DFT results

[PBE+D3(BJ)] β-InSe, (0001) in-plane biaxial strain of -4.5%, no out-of-plane cell relaxation: lowest Γ-point phonon frequency excluding acoustic modes (imaginary reported as negative) = 22.81 cm^-1
[PET-OMat-S (machine-learned potential)] trigonal PbSn2SSe2 in P-3m1, #164: lowest Γ-point phonon frequency excluding acoustic modes (imaginary reported as negative) = -31.50 cm^-1
[r²SCAN] SnS, sheet, on the lattice of SnSe (remark: doubtful: it relaxed to a cell whose proportions differ from the given one's by over 8%): lowest Γ-point phonon frequency excluding acoustic modes (imaginary reported as negative) = 61.32 cm^-1
[CHGNet 0.3.0 (machine-learned potential)] alpha-B in R-3m, #166: lowest Γ-point phonon frequency excluding acoustic modes (imaginary reported as negative) = 88.30 cm^-1